First-principles data

A neutral vacancy on the Sc sublattice in intermetallic ScNi2Zn (P4/mmm, no. 123) (32-atom cell, from the pure elements) was studied in LDA (remark: doubtful: it includes the strain energy of another functional's geometry), where its defect formation enthalpy ΔHf equals 3.83 eV. intermetallic CaLa2Pd2 (P4/mbm, no. 127) was studied in WC, where its density of states within about 0.2 eV of the Fermi energy equals 0.879 states/eV per atom. Within vdW-DF-cx, rubidium manganese vanadium bromide (RbMnVBr6) (P312, no. 149) (remark: doubtful: it includes the strain energy of another functional's geometry) is found to have a formation energy from the elements of -1.32 eV per atom. Within HISS+SOC, wurtzite-derived Mg2SbN3 is found to have a calculated energy gap of 3.56 eV.